Within LDA on r2SCAN+rVV10 geometries, the 6-cation-layer unsupported (001) slab of anatase TiO2 (space group I41/amd) (at +2% biaxial strain, bare) (remark: not checked against measurements; these methods wrongly put other TiO2 phases below rutile) is found to have an energy relative to the bulk rutile (P42/mnm) phase without strain of 432.4 meV per cation and an energy of the equally strained crystal that it was cut from relative to the bulk rutile (P42/mnm) phase without strain of 12.4 meV per cation.